Crystal & Symmetry & System & Theory & Remark & Result \\
\hline
iridium (Ir) & Fm-3m & one phosphorus atom captured by a single vacancy, nearest neighbors of P: 12 Ir & RPBE on rescaled r2SCAN geometries & not checked against measurements; the small cell strains the interstitial, raising its energy & interstitial P–vacancy binding energy without zero-point correction (positive = attractive) 3.34 eV; E$_b$(P–vacancy) for interstitial P (positive = bound, incl. r²SCAN ZPE) 3.41 eV \\
IrAl & Pm-3m & P trapped at a vacancy of Ir, P next to 8 Al and 6 Ir & RPBE on rescaled r2SCAN geometries & not checked against measurements; the real crystal is probably full of vacancies, unlike this ideal one; the small cell strains the interstitial, raising its energy & interstitial P–vacancy binding energy without zero-point correction (positive = attractive) 3.48 eV; E$_b$(P–vacancy) for interstitial P (positive = bound, incl. r²SCAN ZPE) 3.52 eV \\
nickel monosilicide (NiSi) & Pnma & V_Si–P complex, P coordination: 6 Ni + 2 Si & PBEsol on rescaled r2SCAN geometries & not checked against measurements & interstitial P–vacancy binding energy without zero-point correction (positive = attractive) 4.52 eV; E$_b$(P–vacancy) for interstitial P (positive = bound, incl. r²SCAN ZPE) 4.53 eV \\
rhodium metal (Rh) & Fm-3m & one phosphorus atom captured by a single vacancy, nearest neighbors of P: 12 Rh & r2SCAN+rVV10 on rescaled r2SCAN geometries & not checked against measurements; it has a very soft mode at the vacancy, so its vibrations are rough & E$_b$(P–vacancy) for interstitial P (positive = bound, incl. r²SCAN ZPE) 3.27 eV \\
ruthenium aluminide (RuAl) & Pm-3m & V_Ru–P complex, P with 7 Ru and 4 Al neighbors, one Al leaving its site to form the antisite Al_Ru & PBEsol on rescaled r2SCAN geometries & not checked against measurements & interstitial P–vacancy binding energy without zero-point correction (positive = attractive) 4.87 eV; E$_b$(P–vacancy) for interstitial P (positive = bound, incl. r²SCAN ZPE) 4.91 eV \\
scandium trialuminide (Al$_3$Sc) & Pm-3m & V_Al–P complex, P coordination: 4 Sc + 8 Al & PBEsol on rescaled r2SCAN geometries & not checked against measurements & interstitial P–vacancy binding energy without zero-point correction (positive = attractive) 3.32 eV; E$_b$(P–vacancy) for interstitial P (positive = bound, incl. r²SCAN ZPE) 3.35 eV \\
titanium aluminide (TiAl) & P4/mmm & V_Ti–P complex, P with 7 Ti and 5 Al neighbors, one Al leaving its site to form the antisite Al_Ti & DFT-r2SCAN & not checked against measurements; run without spin, though r2SCAN would give the crystal moments & interstitial P–vacancy binding energy without zero-point correction (positive = attractive) 3.37 eV; vacancy trapping energy of interstitial phosphorus with zero-point correction (positive when trapping is favorable) 3.42 eV \\
nickel monoaluminide (NiAl) & Pm-3m & V_Al–P complex, P coordination: 8 Ni + 6 Al & DFT-r2SCAN & not checked against measurements; the lone vacancy reconstructs, with one Ni atom moved from its own site to a site of Al & interstitial P–vacancy binding energy without zero-point correction (positive = attractive) 5.42 eV; vacancy trapping energy of interstitial phosphorus with zero-point correction (positive when trapping is favorable) 5.45 eV \\